DFT results

We ran LAK on r2SCAN+rVV10 geometries on γ-InSe in space group R3m with Si on 3.12% of its In sites, N(Si) = 5.3×10²⁰ cm⁻³ (bulk layered crystal, periodic array of neutral dopants, site beside 3 Se and 1 In (in its layer's upper half, along z), at the undoped r2SCAN+rVV10 lattice, site symmetry 3m, no spin-orbit coupling) (remark: the same calculation in HSE06 missed its lab check; another form is close in energy, and other methods may prefer it; the sampled k-points may miss some valleys) and found that its blue shift of the absorption edge of the undoped host at the same electron concentration in jellium is 0.749 eV, its electron optical mass in the jellium-doped pure host at equal carrier density is 0.352 m0 and its unscreened free-carrier plasma energy of the undoped crystal with as many electrons and a uniform neutralising background is 1.44 eV.